Calculated properties

Within SCAN, Al₅InAs₆ in P3̄1m (uniaxial ε_[11̄00] = -3%, ε⊥ = 0) is found to have a density of states within about 0.4 eV of the Fermi level of 0.263 states/eV per atom.